DFT results

- aqueous [SbCl4(H2O)]⁻ ion, square pyramidal, singlet: B3LYP-D4/C-PCM with 12 explicit outer waters average Sb–Cl bond length 2.604 angstrom, Sb–water bond distance (avg.) 2.606 angstrom, no. of H-bonds donated to outer H₂O 2, number of H-bonds accepted from outer-shell waters 6